DFT results

N₂ on Ru(0001) with 1.3 hfac nm⁻² preadsorbed, 1.59 nm² cell, hfac: hexafluoroacetylacetonate; rev-vdW-DF2; q_Bader(ads): -0.20 e; adsorption-induced work function shift Δφ: -0.01 eV; maximum harmonic vibrational wavenumber of the adsorbate: 2141 cm-1
Mo(C6H6)2 adsorbed on Mo(321) precovered with 10.8 H per nm², 1.67 nm² cell; rev-vdW-DF2 (remark: an adsorbate's ring lies on the surface, and has nearly left its metal); q_Bader(ads): -1.38 e; adsorption-induced work function shift Δφ: -1.09 eV; maximum harmonic vibrational wavenumber of the adsorbate: 3091 cm-1